r2SCAN+rVV10 gives CsGaTe<sub>2</sub> (space group No. 119) an electron effective mass m* of 0.20 mₑ.
GGA-PBEsol gives SrCu2Ge (space group R-3m) (wavelength: 633, thickness: 10) a smallest principal plasma frequency ħω_p of 3.53 eV, a reflectance at 633 nm of 65 %, a plasmonic figure of merit −ε′/ε″ at 633 nm of 0.82, a CIELAB lightness of 78, an a* (redness/greenness) of 8 and a b* value of 16.